Computed values

Formula & Space group & Case & Method & Result \\
\hline
SiO2 & Im-3m & substitutional B impurity at the Si site (B_Si), 1 in 8 & DFT (r2SCAN) & lattice parameter along the a axis 9.765 Å; ⟨d_NN⟩ (dopant site, 4-fold coordination) 1.457 Å; volume change per atom -3.733 % \\
InN & - & substitutional Ag impurity at the In site (Ag_In), 1 in 18 & DFT (r2SCAN) & lattice parameter along the a axis 3.552 Å; unit cell dimension c 5.722 Å; ⟨d_NN⟩ (dopant site, 4-fold coordination) 2.235 Å; volume change per atom 0.262 % \\
CsReF8 & P4/nmm & K substituting for Cs, 1 in 4 & hybrid DFT (HSE06) & lattice parameter along the a axis 7.857 Å; unit cell dimension c 5.402 Å; ⟨d_NN⟩ (dopant site, 12-fold coordination) 3.165 Å; volume change per atom -2.716 % \\
ordered In0.25Ga0.75As0.25Sb0.75 & Pmm2 & - & DFT (r2SCAN) & lattice parameter along the a axis 4.328 Å; b-axis lattice constant 4.339 Å; unit cell dimension c 12.25 Å \\
Mg2SiO4 & Fd-3m & Pt substituting for Si, 1 in 8 & DFT (r2SCAN) & lattice parameter along the a axis 8.131 Å; ⟨d_NN⟩ (dopant site, 4-fold coordination) 1.972 Å; volume change per atom 2.612 % \\
La2Co2Ge2N & C2/m & - & DFT (r2SCAN) & lattice parameter along the a axis 11.21 Å; b-axis lattice constant 3.929 Å; unit cell dimension c 7.083 Å; crystallographic density D_x 7.315 g/cm3; mean nearest-neighbour distance 2.204 Å; interaxial angle β in the conventional cell 126.1 deg \\
Zr4V3N7 & R3m & substitutional Sc impurity at the Zr site (Sc_Zr) (site 2 of 4), 25% Sc & DFT (r2SCAN) & lattice parameter along the a axis 3.134 Å; unit cell dimension c 51.85 Å; ⟨d_NN⟩ (dopant site, 6-fold coordination) 2.225 Å; volume change per atom -1.216 % \\
Ti5Te4 & I4/m & Mn substituting for Ti (12-fold site), 6.67% Mn & DFT (PBEsol) & lattice parameter along the a axis 10.02 Å; unit cell dimension c 3.679 Å; ⟨d_NN⟩ (dopant site, 12-fold coordination) 2.868 Å; volume change per atom -0.610 % \\